1. NbPtCu (P-6m2, hexagonal), neutral v_Nb defect, 36-atom supercell: HSE06 electronic density of states near the Fermi level (within about 0.4 eV) 0.516 states/eV per atom